| formula | symmetry | functional | remark | energy above the convex hull [meV/atom] | D_calc [g/cc] |
|---|---|---|---|---|---|
| Li3Nd2(BO3)3 | P21/c | r2SCAN | 4f levels left out | 0.0 | 4.61 |